Formula	Space group	Case	Method	Result
BGeTe	-	ultrathin sheet	DFT-PBE	mean nearest-neighbour (NN) spacing 2.165 Å; thickness d from the bottommost to the topmost atom 7.088 Å; cell length a 3.740 Å; average distance from the B site to its 4 nearest neighbors 2.296 Å
Al-Ir compound Al$_2$Ir	P4/mmm, no. 123	-	vdW-DF-C09	average volume per atom 17 Å³/atom
lithium nickel titanium sulfide Li$_2$NiTiS$_4$	P2/m, no. 10	+2% strain applied along the [001] axis	PET-OMat-S (machine-learned potential)	E$_{strain}$ 1.304 meV/atom; uniaxial normal stress (compression negative) 1.310 GPa
FeSi-type RuSi	P213	+0.75% biaxial strain in the (001) plane	DFT (LDA)	E$_{strain}$ 1.473 meV/atom; ⟨σ$_∥$⟩ (tension positive) 2.432 GPa